Computed values

According to r2SCAN+rVV10, Rb₂PdSe₆ (P4̄, No. 81) has an energy of formation of -0.57 eV per atom.

According to r2SCAN+rVV10, Sr₄TeS₃ (R3̄m, No. 166) has an energy of formation of -2.35 eV per atom.